Simulation summary

At the r²SCAN level, monoclinic BaGeAs2O8 [C2/m, #12] shows an incompressibility of 69 GPa.

According to HSE, orthorhombic RhSrBaH5 [Imm2, #44] (remark: doubtful: the k-points may have missed a band edge, or a crossing of bands) has a computed VBM–CBM gap of 1.0 eV.

According to HSE, tetragonal ordered In0.5Ga0.25Al0.25As [I-42m, #121] has a computed VBM–CBM gap of 1.1 eV.

At the GGA-PBEsol level, rhombohedral SnPb3Se2Te2 [R3m, #160] shows a volume of 30 A^3/atom.

At the r²SCAN-L level, trigonal Ga5InAsSb5 [P3m1, #156] (uniaxial strain ε = +1.2% along [0001]) shows an energy difference ΔE with respect to the unstrained lattice of -0.243 meV/atom and a σ_uniaxial (tensile > 0) of 1.011 GPa.

According to r²SCAN+rVV10, trigonal Zr3SnSe6Te2 [P3m1, #156] (P = 4.5 GPa) has a density of states within about 0.4 eV of the Fermi energy of 0.210 states/eV per atom.

At the PET-OMat-S (machine-learned potential) level, tetragonal AlPb2AgLa [I-4m2, #119] shows a ΔH_f of -0.1 eV per atom.

According to r²SCAN, cubic AlTlCs2Cl6 [Fm-3m, #225] ((111) biaxial strain, ε_∥ = +1.5%, ε_⊥ = 0) (remark: doubtful) has a conduction-band effective mass of 0.47 m_e.

According to HSE, ilmenite-type LiNbO3 [R-3] (+3.6% shear strain between [1-100] and [0001]) has a ⟨d_NN⟩ of 1.924 Å, a d_min(Nb–first shell) of 1.872 Å and a longest Nb–X distance (X = first-shell neighbor) of 2.124 Å.

According to r²SCAN-L, rhombohedral VSiC2 [R3m, #160] has a computed VBM–CBM gap of 0.0 eV.

According to HSE, rhombohedral In2Sb2Al3As7 [R3m, #160] (same cell size and shape as In2Ga2Al3As7) has a computed VBM–CBM gap of 0.0 eV.

At the GGA-PBEsol level, monoclinic AlCuSSe [C2, #5] (remark: doubtful: it relaxed to a cell whose proportions differ from the given one's by over 8%) shows a volume of 20 A^3/atom.